Computed values

monoclinic AlB3N4 (space group Pm, #6), +2% uniaxial strain along [100] | rev-vdW-DF2 | longest distance from Al to its first shell of neighbours 1.968 Å | mean transverse strain -0.289 %